First-principles data

r²SCAN run on HfCu2 (P6/mmm), (11-20) surface, 8.4 Å film finished: mean distance to the nearest neighbour = 2.546 Å, distance between the film's outermost nuclei = 6.364 Å, shortest distance between two atoms = 2.387 Å
HSE run on Co11 Cu3 Fe1 Ni3 (Cm, no. 8), two dopants in close proximity (remark: doubtful: it includes the strain energy of another functional's geometry) finished: interaction energy of the pair (negative for attraction) = -0.457 eV
r²SCAN run on P3 W2 (C2/m, no. 12), phosphorus-site sulfur (site 1 of 3), substituted fraction x = 1/18 finished: substitution energy = -0.38 eV
r²SCAN run on inverse perovskite Ti3InN, titanium-site zirconium, 4.17% Zr doping (remark: doubtful: the cells may differ in a second way, such as a distortion that only some of them made, so their differences needn't come from the stated change) finished: mean distance from the doped site to its 2 nearest neighbours = 2.269 Å
GGA-PBEsol run on O1 Ru1 Zr3, thin film exposing the (110) face, ca. 9 Å thick, in the ordered crystal's own setting, outermost Zr sites occupied by Sn finished: work function = 4.32 eV
BEEF-vdW run on Pd4 Sn7 Sr3 (P-1, no. 2), palladium-site gold (5-fold site), substituted fraction x = 1/8 (remark: doubtful: it includes the strain energy of another functional's geometry) finished: substitution energy = 0.43 eV
optB88-vdW run on Hf2 Sc8 Zr1 (P-1, no. 2) finished: density of states within about 0.4 eV of the Fermi level = 1.603 states/eV per atom
r²SCAN run on Ni1 Si2 Sr1 (R-3m, no. 166), silicon-site antimony, substituted fraction x = 1/16 finished: lattice constant a = 3.928 Å, lattice constant c = 17.32 Å, mean distance from the doped site to its 6 nearest neighbours = 2.662 Å, change in volume per atom = 1.835 %
r²SCAN run on La3 N1 Se1 Te1 (P21/m, no. 11), (010) surface, t_film = 4.2 Å finished: calculated band gap = 0.00 eV
GGA-PBEsol run on body-centered tetragonal tin (I4/mmm, no. 139), (101) surface, t_film = 15.4 Å finished: density of states within about 0.2 eV of the Fermi level = 0.594 states/eV per atom
vdW-DF-C09 run on gurimite (barium orthovanadate), oxygen-site phosphorus (5-fold site), 3.12% P doping finished: net spin moment of the cell = 1 μB, largest spin moment on one atom = 0.630 μB
GGA-PBEsol run on Fe4 Ni1 Pt1 (Pmmm, no. 47) finished: volume = 12.0 Å³/atom
GAM run on Se1 Te5 Zn6 (Pmm2, no. 25) finished: calculated widest gap near the Fermi level = 1.244 eV, calculated gap between filled and empty levels = 1.244 eV
PET-OMAD-S (machine-learned potential) run on YGeS (P4/nmm), (101) surface, 10.3 Å film finished: surface energy = 1.08 J/m2
HSE run on Au2AgSn (P4/mmm), neutral Au vacancy, 32-atom cell, from the pure elements (remark: doubtful: it includes the strain energy of another functional's geometry) finished: defect formation energy = 0.57 eV
PET-OMat-S (machine-learned potential) run on inverse Heusler Mn2CoGa (F-43m) finished: energy of formation = -0.15 eV/atom
GGA-PBEsol run on In2 La4 O1 (I4/mmm, no. 139) finished: density of states within about 0.2 eV of the Fermi level = 0.871 states/eV per atom, shear modulus (Hill average) = 17.58 GPa, Young's modulus (Hill average) = 47.82 GPa, elastic constant C11 = 108.9 GPa, elastic constant C12 = 38.44 GPa, elastic constant C13 = 40.66 GPa
HSE run on Pt1 S6 Sn1 Zr1 (Cm, no. 8) (remark: doubtful: it includes the strain energy of another functional's geometry) finished: energy of formation = -0.84 eV/atom
r²SCAN+rVV10 run on As1 In3 P2 (P-4m2, no. 115), indium-site gallium (site 2 of 3), substituted fraction x = 1/24 finished: substitution energy = -0.10 eV
HSE run on quartz (silica) (P3221, no. 154), silicon-site tin, substituted fraction x = 1/9 finished: calculated widest gap near the Fermi level = 6.156 eV, calculated gap between filled and empty levels = 6.156 eV; vs expt.: undoped SiO2 (quartz, P3121): band gap 9.0 eV (approximate)
TASK run on AuGaBrI3 (P1), sheet, 2 layers finished: mean electron mass = 1.83 m_e
PET-OMAD-S (machine-learned potential) run on Sb6 Sc1 Y5 (C2/m, no. 12), antimony-site tin (site 2 of 2), substituted fraction x = 1/18 finished: substitution energy = 1.24 eV
PBEsol+U run on F6 In1 V1 Zn1 (P312, no. 149), (11-20) surface, t_film = 5.3 Å finished: net moment = 0.22 μB/atom
SCAN+rVV10 run on Al4 As7 Ga3 (Cm, no. 8), neutral vacancy on the aluminum sublattice (site 1 of 4), 28-atom simulation cell (remark: doubtful: the moment doesn't fit the electron count, so bands are partly filled on this k-mesh) finished: calculated widest gap near the Fermi level = 0.844 eV, calculated gap between filled and empty levels = 0.000 eV
HSE run on Ga7PAs6 (R3m), neutral Ga vacancy (site 7 of 7), 42-atom cell finished: calculated widest gap near the Fermi level = 0.567 eV, calculated gap between filled and empty levels = 0.000 eV
SG4 run on MgY4AuZn2 (R-3m), In substituting for Mg, 1 in 4 finished: density of states within about 0.4 eV of the Fermi level = 0.825 states/eV per atom
HSE run on Ag1 Au4 Pt1 (Cmmm, no. 65) finished: density of states within about 0.4 eV of the Fermi level = 0.231 states/eV per atom
r²SCAN+rVV10 run on TiTaCo2Al4 (Pmm2) finished: density of states within about 0.4 eV of the Fermi level = 0.453 states/eV per atom
r²SCAN run on Ca1 O4 Ti2 (Cmcm, no. 63), calcium-site copper, substituted fraction x = 1/6 finished: lattice constant a = 3.038 Å, lattice constant b = 9.694 Å, lattice constant c = 10.05 Å, mean distance from the doped site to its 6 nearest neighbours = 2.355 Å, change in volume per atom = -1.080 %
HSEsol run on Au3 Ca1 Zn3 (P63/m, no. 176), (0001) surface, t_film = 10.5 Å finished: work function = 3.27 eV
TM run on chalcopyrite silver aluminum telluride, aluminum-site iron, 10% Fe doping finished: net spin moment of the cell = 4.997 μB, largest spin moment on one atom = 3.439 μB
r²SCAN run on Mo1 Pt3 (I4/mmm, no. 139) finished: lattice constant a = 3.883 Å, lattice constant c = 8.067 Å